{"formula": "LiMgTaO4", "sg": "P4122", "xc": "r2SCAN", "ΔHf [eV/atom]": -2.9}
{"formula": "Cs2NaGaF6", "sg": "Fm-3m", "xc": "PBE0", "atomic volume [Å^3/atom]": 17}